Calculated properties

With PBEsol on HSE06 geometries, we obtain for the point defect Ga_{P} in GaP (charge +1, spin 3/2, about Td symmetry, nucleus: P with 4 Ga at 2.36 Å, 6.68 Å from the atom with the most spin, mean of 12 alike) (remark: the ground state is unsure) a Voronoi spin population of the atom of 0.003 electrons.

Calculations on an O dangling bond (backed by one Al) near the interface of amorphous Al2O3 on monolayer MoS2 (0.9 Å into the amorphous Al2O3 from interface 2, total charge 0, reaction: O-H → bare O + H on a nearby anion) with HISS (remark: one path at one site in one model; the atom ends bonded to another, not bare; not checked against measurements) yield a reaction energy ΔE_r (E_FS − E_IS) of 3.57 eV.

With HSE06+rVV10 on r2SCAN+rVV10 geometries, we obtain for one Sc atom on free-standing monolayer 1H-WS2 with a vacancy of one W and all its six S neighbours (remark: not checked against measurements; the empty opening is metastable; assumes that the spin changes freely; leaving the opening costs more) a ΔE‡ for passage through the sheet, relative to the landing site of 0.03 eV.

Calculations on the removal of one surface atom as GeO(g) on Ge(100)-(2×1) with singly Cl-capped dimer atoms and 18.8 O/nm² adsorbed (lateral cell area of 1.28 nm²) with rev-vdW-DF2//r2SCAN+rVV10 (remark: not checked against measurements; a rebuilt layer, which a real surface needn't reach; an upper bound) yield an E_removal (easiest site found, any ligands from the surface) of 2.12 eV.

With r²SCAN, we obtain for SiGe (space group F-43m) doped with 3.7×10²⁰ cm⁻³ Mg occupying 1.56% of the Ge sublattice (ordered alloy, periodic dopants in charge state q = 0, undoped lattice parameters from r2SCAN, w/o SOC) (remark: not checked against measurements; its carriers are neither clearly free nor bound) a total spin moment per impurity of 1.28 μB, an atom-resolved magnetic moment M(Mg) of 0.04 μB and a magnetic moment on the ligands of Mg of 0.24 μB.

Calculations on the band of the wag of CH2 bonded to C and N (mixed with the umbrella of CH3 bonded to C; 2 modes per cell) at the reacting site after the step O-H* + SiMe3(NEt2) → O-SiMe2(NEt2)* + CH4 on amorphous SiO2 with 4.1 OH/nm² (lateral cell size 1.5 nm²) with r2SCAN+rVV10 (remark: not checked against measurements; one small patch, and a learned potential made the glass; the product may have lower forms) yield an out-of-plane IR intensity per cell of 6.3 km/mol.

With PBEsol, we obtain for diffusion of interstitial Cr in theta-Al2O3 (path: the lowest for long-range travel along one line, charge 0) (remark: a rival form or path lies close; not checked against measurements) a ΔV_m (> 0 if the migration barrier rises under compression) of -0.3 Å3.

Calculations on the Al_{Zr}–Al_{Hf} complex in HfZrO4 [Pc] (polar orthorhombic phase, Hf and Zr in alternate (001) planes, charge -1, spin 1/2, about C1 symmetry, nucleus: O with 2 Zr at 2.00 to 2.10 Å and 1 Hf at 2.03 Å, 2.83 Å from the atom with the most spin) with r2SCAN on HSE06 geometries (remark: this charge is never the stable one; the sign means little, as η is near 1) yield a quadrupolar coupling constant χ of oxygen-17 of -1.16 MHz.

With transition-state theory on RPBE//r2SCAN+rVV10, we obtain for the etch step *SbH + HBr(g) → Br (on 1 Ga) + *SbH-H (HBr splitting its H-Br bond; once the site has reacted with 1 HBr) on GaSb(110) (clean surface) (periodic slab with a lateral area of 1.58 nm²) (remark: not checked against measurements; a barrierless path may exist) a base-10 logarithm of the reaction rate in s⁻¹ per unoccupied site, starting from the gaseous reactant at 1 Torr and 250 °C of -0.8, a base-10 logarithm of the reaction rate in s⁻¹ per unoccupied site, starting from the gaseous reactant at 1 Torr and 600 °C of 0.8, a log10 of the elementary-step rate constant in s⁻¹ from the adsorbed state at T = 25 °C of 3.6 and a log10 of the elementary-step rate constant in s⁻¹ from the adsorbed state at T = 250 °C of 7.7.

Calculations on Tc on Ti's site in rutile TiO2 [P42/mnm] (charge -2, spin 3/2, about Cs symmetry, nucleus: Tc with 6 O at 1.97 to 2.06 Å, part of the defect and with the most spin) with PBEsol on HSE06 geometries (remark: this charge is never the stable one) yield a Voronoi spin population of the atom of 1.486 electrons.

With PBE0-D3(BJ) on r2SCAN+rVV10 geometries, we obtain for the reaction Ta-N + H2 → Ta-H + H-N of one molecule with one Ta-N bond in amorphous-phase Ta3N5 (for a single typical 2.01 Å bond, target Ta 6-fold coordinated by N, leaving N 4-fold by Ta at 87°, 94° and 152° to the bond) (remark: a learned potential made the glass; the attacked bond doesn't fully break) a calculated transition-state band gap at Γ of 2.83 eV and a calculated Γ-point electronic gap of the cell in the reaction's final state of 2.87 eV.

With r²SCAN, we obtain for polar orthorhombic (Pca21) HfO2 with Si on 3.12% of the cation sites and Ce on 3.12% of the cation sites (stress-free, one quasi-random Hf30SiCeO64 cell) (remark: not checked against measurements) a ⟨ε_∞⟩ of 4.74.

Calculations on an Co atom replacing W at the coincident-lattice interface between tetragonal WSi2(110) and the Si-terminated (111) face of 3C-SiC (1 solute per 0.71 nm², 4:9 surface unit cell match, twist angle 0.2°, SiC strain -1.7% and -2.5%) with r²SCAN (remark: this method missed its lab check; an idealized interface, with no sites tried inside the SiC; includes a transfer of charge that parted faces wouldn't have) yield a Rice-Wang change in work of separation per solute atom, solute on the SiC fracture surface (negative if embrittling) of 1.81 eV and a ΔW_sep (solute on the SiC fracture surface) of 0.41 J/m2.

Calculations on an O vacancy with 2 N in place of 2 O beside it near the interface of amorphous HfO2 on amorphous SiO2 (1.2 Å into the amorphous HfO2 from interface 1) with HSE06 (remark: one site in one model) yield a total spin magnetization in charge state 0 of 0.00 μB.

With transition-state theory with Eckart tunneling on PBE0-D3(BJ)//ωB97X-D3(BJ), we obtain for the gas-phase protolysis Ni(CH2CHCH2)Cp + CH3SH → Ni(CH2CHCH2)(CH3S) + CpH (remark: the same calculation in ωB97M-V missed its lab check on rates; part of the path wasn't followed, so the barrier may be higher) a log10 k at 100 °C (high-pressure limit, k in cm³ molecule⁻¹ s⁻¹) of -20.5, a log10 k at 200 °C (high-pressure limit, k in cm³ molecule⁻¹ s⁻¹) of -19.2, a log10 k at 300 °C (high-pressure limit, k in cm³ molecule⁻¹ s⁻¹) of -18.3 and a log10 k at 400 °C (high-pressure limit, k in cm³ molecule⁻¹ s⁻¹) of -17.7.

Calculations on the dissociation of adsorbed SiCl2N(CH3)2 into adsorbed SiClN(CH3)2 and Cl on Mo/Si-terminated tetragonal MoSi2(110) with optB88-vdW//rev-vdW-DF2 (remark: the same calculation in rev-vdW-DF2 missed its lab check; no saddle was found on the path) yield a top of the proposed energy profile, referenced to the adsorbed reactant of 0.15 eV.